formula & symmetry & case & method & remark & result \\
\hline
ordered In$_{0.5}$Ga$_{0.5}$Se & - & 2D sheet & PBE0@PBE & - & computed minimum direct energy gap 3.129 eV \\
Co$_{2}$Ge$_{2}$NiPtSi$_{2}$ & No. 25 & (1+1) SL & optB88-vdW & doubtful & DOS within ~0.4 eV of E$_{F}$ 0.484 states/eV per atom; spin polarization near the Fermi level -20.21 % \\
ordered Al$_{0.5}$Ga$_{0.5}$Sb & No. 156 & (3+3) SL & r2SCAN & - & crystal density 4.837 g/cm³; mean nearest-neighbour (NN) spacing 2.664 Å; lattice parameter a 4.340 Å; cell length c 21.48 Å; mean Ga–neighbor distance (4 nearest neighbors) 2.663 Å; mean Al–neighbor distance (4 nearest neighbors) 2.671 Å \\
C$_{6}$HfNb$_{2}$Ta$_{2}$Ti & No. 156 & (1+1) SL & PET-OMat-S (machine-learned potential) & - & VRH shear modulus G 178.8 GPa; Hill-averaged Young's modulus 440.8 GPa; single-crystal elastic constant C11 506.0 GPa; single-crystal elastic constant C12 149.2 GPa; single-crystal elastic constant C13 172.1 GPa; single-crystal elastic constant C33 473.1 GPa \\